We ran r²SCAN+U on Rb3Pb2NiF9 (P-3m1) and found that its mean Bader atomic volume of rubidium is 27.2 Å3, its mean Bader atomic volume of lead is 20.4 Å3, its mean Bader atomic volume of nickel is 8.8 Å3 and its mean Bader atomic volume of fluorine is 16.4 Å3.
We ran r²SCAN+rVV10 on RbNaCd2Br6 (R3) and found that its effective mass of electrons in the (001) plane is 0.37 m_e and its electron effective mass along the c axis is 0.29 m_e.
When CsTl3Br6 (P2_1/c) is calculated with r²SCAN+rVV10, the mean Bader atomic volume of cesium is 39.5 Å3, the mean Bader atomic volume of thallium is 28.6 Å3 and the mean Bader atomic volume of bromine is 38.6 Å3.
We ran r2SCAN meta-GGA on Sc6RhCu5 (Cmmm) and found that its first-neighbor distance r(Sc–Cu) is 2.78 Å and its first-neighbor distance r(Sc–Rh) is 2.79 Å.
When Mn2CuZn6 (P6/mmm) is calculated with r2SCAN meta-GGA, the heat of formation is -0.1 eV atom⁻¹.
We ran r²SCAN+rVV10 on NaPuTeSe (R3m) and found that its conduction-band effective mass is 13.00 m_e.
We ran r2SCAN meta-GGA on In3PuS6 (P21/m) and found that its mean Bader atomic volume of indium is 15.6 Å3, its mean Bader atomic volume of plutonium is 19.6 Å3 and its mean Bader atomic volume of sulfur is 25.8 Å3.
When TmNi10Si2 (P4/nmm) is calculated with r2SCAN meta-GGA, the mean Bader atomic volume of thulium is 13.3 Å3, the mean Bader atomic volume of nickel is 11.5 Å3 and the mean Bader atomic volume of silicon is 10.8 Å3.
We ran r2SCAN meta-GGA on NdTl (Pm-3m) and found that its mean Bader atomic volume of neodymium is 23.9 Å3 and its mean Bader atomic volume of thallium is 34.8 Å3.
When Pd2Au (Immm) is calculated with r2SCAN meta-GGA, the imaginary part of the interband dielectric function at 0.5 eV is 53, the imaginary part of the interband dielectric function at 0.75 eV is 44, the imaginary part of the interband dielectric function at 1 eV is 35, the imaginary part of the interband dielectric function at 1.25 eV is 30, the imaginary part of the interband dielectric function at 1.5 eV is 25 and the imaginary part of the interband dielectric function at 2 eV is 18.
We ran r2SCAN meta-GGA on Y4NiAl (F-43m) and found that its wavelength of the dip in R(λ) is 670 nm and its reflectivity at the dip is 52 %.
When CsRbTl2Cl8 (I-4) is calculated with r²SCAN+rVV10, the volume is 33 Å^3/atom.
We ran r²SCAN+U+rVV10 on C6H18N2O10Te2V2 (P21/c) and found that its energy above the hull (EAH) is 208 meV per atom, its density is 2.85 g/cc and its formation energy per atom including spin-orbit coupling is -0.746 eV atom⁻¹.
When Sc4GaTeSe2 (P2/m) is calculated with r2SCAN meta-GGA, the CIE 1976 lightness is 67, the CIELAB a* is 3, the CIELAB yellow-blue coordinate b* is 6 and the C* value in CIELAB color space is 7.
We ran r²SCAN+U+rVV10 on Cs2TlCu2Cl6 (C2/m) and found that its imaginary part of the interband dielectric function at 0.5 eV is 0.01, its imaginary part of the interband dielectric function at 0.75 eV is 1.4, its imaginary part of the interband dielectric function at 1 eV is 3.6, its imaginary part of the interband dielectric function at 1.25 eV is 3.7, its imaginary part of the interband dielectric function at 1.5 eV is 1.4 and its imaginary part of the interband dielectric function at 2 eV is 1.2.
We ran r²SCAN+rVV10 on recoil-free γ-ray resonance absorption by tin-119 in K2SnGeCl6 (R3) and found that its Sn isomer shift relative to CaSnO3 or SnO2 is 3.80 mm/s, its Sn quadrupole splitting is 0.72 mm/s, its EFG tensor eigenvalue Vzz for Sn is -8.67 ×10²¹ V/m² and its electric field gradient asymmetry η at the tin nucleus is 0.00.
We ran r²SCAN+rVV10 shifted to the HSE06 gap on PaI2Br2 (Pbam) and found that its static index of refraction (electronic only) is 2.18, its high-frequency dielectric constant is 4.76, its refractive index n (λ = 589 nm) is 2.74, its long-wavelength birefringence is 0.635, its birefringence (λ = 589 nm) is 1.808 and its direct absorption edge (α = 1 μm⁻¹) is 2.34 eV.
When PuPO4 (P21/c) is calculated with r²SCAN+U, the O 2p electron count per atom (filled states) is 4.9 and the occupied O 2p band center relative to the valence band maximum is -4.87 eV.
We ran r2SCAN meta-GGA on Nb5VRu6 (Immm) and found that its EFG tensor eigenvalue Vzz for V is -2.17 ×10²¹ V/m², its electric field gradient asymmetry η at the vanadium nucleus is 0.91, its V quadrupolar coupling magnitude is 2.72 MHz and its highest ν_NQR(V) is 0.532 MHz.
We ran r2SCAN meta-GGA on Ta2MoRh (Fm-3m) and found that its Ta 5d electron count per atom (filled states) is 3.8, its barycentre of the filled part of the Ta 5d band referenced to the Fermi energy is -3.15 eV, its Mo 4d electron count per atom (filled states) is 5.5, its barycentre of the filled part of the Mo 4d band referenced to the Fermi energy is -2.60 eV, its Rh 4d electron count per atom (filled states) is 8.1 and its barycentre of the filled part of the Rh 4d band referenced to the Fermi energy is -3.90 eV.
When Sc10Ge3Sb3 (P-62m) is calculated with r2SCAN meta-GGA, the imaginary part of the interband dielectric function at 0.5 eV is 42, the imaginary part of the interband dielectric function at 0.75 eV is 26, the imaginary part of the interband dielectric function at 1 eV is 17, the imaginary part of the interband dielectric function at 1.25 eV is 14, the imaginary part of the interband dielectric function at 1.5 eV is 19 and the imaginary part of the interband dielectric function at 2 eV is 16.
When CaMgPd2 (P4/mmm) is calculated with r2SCAN meta-GGA, the PDOS(EF) of calcium 3d orbitals per eV per atom of Ca is 0.39 and the PDOS(EF) of palladium 4d orbitals per eV per atom of Pd is 0.15.
When Ca6AgZn5 (Cmmm) is calculated with r2SCAN meta-GGA, the Ag 4d electron count per atom (filled states) is 9.9, the barycentre of the filled part of the Ag 4d band referenced to the Fermi energy is -4.94 eV, the Zn 3d electron count per atom (filled states) is 10 and the barycentre of the filled part of the Zn 3d band referenced to the Fermi energy is -7.16 eV.
We ran r²SCAN+rVV10 on NaGeCl3 (P2_1/c) and found that its Ge 4s electron count per atom (filled states) is 1.9, its occupied Ge 4s band center relative to the valence band maximum is -5.48 eV, its Ge 4p electron count per atom (filled states) is 1.6, its Cl 3p electron count per atom (filled states) is 5.5 and its occupied Cl 3p band center relative to the valence band maximum is -2.48 eV.